Simulation summary

With ωB97M-V/SMD//B3LYP-D4 with no outer waters, we obtain for [Au(C2H3N3)2(H2O)2]³⁺ in aqueous solution (square planar, singlet, ligand bound by 2 ring N, protonated at ring N ×2; ligand, in any protonation state: 1,2,4-triazole) an ε_HOMO of -11.382 eV, a LUMO energy level (E_LUMO, potentially a diffuse state) of -2.387 eV, a ΔE_solv (continuum model) of -1693.6 kJ/mol and a total dipole moment (COM origin) of 6.21 D.